Calculated properties

[DFT (r2SCAN)] Sb₂Te₃, tellurium recoil atom, tetradymite structure, bonded to 6 Sb, 140-atom cell at 0 K, at r2SCAN+rVV10's lattice, kicked along [0.09 0.91 -1 -0.23], 41° from pointing at a bonded neighbour, on a line that passes 0.9 Å from the Te atom 4.3 Å ahead, one trajectory after a recoil of 17.2 eV (remark: not checked against measurements): total formation energy of the relaxed residual defects = 3.42 eV
[PBEsol on r2SCAN geometries] BN [F4̄3m, No. 216], nitrogen recoil atom, bonded to 4 B, 184-atom cell at 0 K, kicked along [-0.08 -1 -0.75], 33° from pointing at a bonded neighbour, on a line that passes 0.4 Å from the N atom 2.5 Å ahead, one trajectory after a recoil of 32.6 eV (remark: not checked against measurements): total formation energy of the relaxed residual defects = 13.94 eV